A Ga atom (neighbours O at 1.90, 1.94, 1.98 and 1.98 Å; H at 1.61 Å; nearest metal In at 2.97 Å; 1.61 Å from the defect) at an O vacancy holding one H (charge -1; as H on metal; the missing O was bonded to 2 In, 1 Ga and 1 Zn; nearest metals In at 2.1 Å, Ga at 2.1 Å, Zn at 2.2 Å, In at 2.3 Å and Zn at 3.3 Å) in non-crystalline InGaZnO4 was studied in LAK ΔSCF on r2SCAN geometries (remark: not checked against measurements; a learned potential made the glass; it may ionize in a larger cell; metals trap two of the electrons, and in HSE06 such forms are almost never as stable as charge +1; without the cell's charged background, about 0.2 eV higher per unit of positive charge), where its Ga 2p XPS binding energy shift vs. the mean over Ga atoms in the defect-free film equals 0.26 eV.